- YLaS3(010) [P2_1/m], 11.9 Å slab: r2SCAN calculated VBM–CBM gap 1.8 eV
- Pt2Ca5 [C2/c]: r2SCAN calculated VBM–CBM gap 0.0 eV
- MoWS3Se, 2D sheet: PBEsol calculated VBM–CBM gap 1.7 eV
- MoZrTe4 [Cm], 2D sheet, thickness of 2 layers: rVV10 calculated VBM–CBM gap 0.0 eV
- HgCdMgS3, thin (010)-oriented layer, t_film ≈ 8 Å, surface ∥ parent {100}_tet, Te replacing the outermost S: HSE06 calculated VBM–CBM gap 1.6 eV
- Ti2ScKO6 [C2/c]: HISS calculated VBM–CBM gap 5.9 eV
- TlAsTe2 [R3m], (11-20) surface, 4.2 Å film: r2SCAN calculated VBM–CBM gap 1.3 eV; vs measured: bulk TlAsTe2 (amorphous): optical gap 0.62 eV (300 K)
- PdIrGe2(100) [Pmn2_1], 5.4 Å slab: HSE06 calculated VBM–CBM gap 0.0 eV
- CdPb4S5 [Immm]: HSE06 calculated VBM–CBM gap 1.1 eV
- Cu4Mg2Ca [I4/mcm]: HISS calculated VBM–CBM gap 0.0 eV
- CaP4 [P21/c]: HSE06 calculated VBM–CBM gap 1.1 eV
- Sn2TaHf2Se10 [C2/m]: rVV10 calculated VBM–CBM gap 0.0 eV
- ordered AlP0.5Sb0.5 [I-42d]: HSE12 calculated VBM–CBM gap 2.0 eV
- Al2FeMn(110) [Cmcm], 12.2 Å slab: HSE06 calculated VBM–CBM gap 0.0 eV
- Ni2CuAgRu2 [Pm]: PBEsol calculated VBM–CBM gap 0.0 eV
- NiCo3Se8 [C2/m]: HSE06 calculated VBM–CBM gap 0.0 eV
- Zr2SiGeO8 [I-4m2]: mBJ calculated VBM–CBM gap 5.7 eV
- CuCoRu2(11-20) [P-6m2], 3.9 Å slab: PBEsol+DMFT calculated VBM–CBM gap 0.0 eV
- Ni3Pt3Mo(0001) [P6_3/m], 4.3 Å slab: HSE06 calculated VBM–CBM gap 0.0 eV
- Eu(10-11) [P6_3/mmc], 11.6 Å slab: HSE06 calculated VBM–CBM gap 0.0 eV; vs measured: bulk Eu (phase not stated): band gap 0 eV (metallic, no gap)
- AuCaAs, thin (11-20)-oriented layer, thickness: approx. 11 Å, indexing: ordered cell, substitution: Sb for outermost As: r2SCAN calculated VBM–CBM gap 0.0 eV
- AlInSbAs(11-20) [P3m1], 8.6 Å slab: HISS calculated VBM–CBM gap 2.0 eV
- Ru2OsFeK4O12 [R3m]: PBEsol+DMFT calculated VBM–CBM gap 0.0 eV
- RuCoNi [I4mm]: r²SCAN+rVV10 calculated VBM–CBM gap 0.0 eV
- Cu3Ag2(100) [P4/mmm], 6.9 Å slab: LDA calculated VBM–CBM gap 0.0 eV
- In2Zn2O5(11-20) [R3m], 5.2 Å slab: HSEsol+SOC calculated VBM–CBM gap 2.2 eV; vs measured: In2Zn2O5 (phase not stated): band gap 2.8 eV (n-type conducting)
- Ti3Pd3Ge2Si [P-62m]: MS2 calculated VBM–CBM gap 0.0 eV
- Cu5Ru [C2/m]: HSE06 calculated VBM–CBM gap 0.0 eV
- Os3As2 [P-3m1]: LDA calculated VBM–CBM gap 0.0 eV
- PtTaSe3Te [Cm], 2D sheet, thickness of 2 layers: MS0 calculated VBM–CBM gap 0.0 eV
- Ca2NbN3 [C2/c], (001) surface, 7.9 Å film: LDA calculated VBM–CBM gap 1.8 eV
- Ga2Rh2Ge(10-10) [P-3m1], 10.7 Å slab: r²SCAN+D3(BJ)-ATM calculated VBM–CBM gap 0.0 eV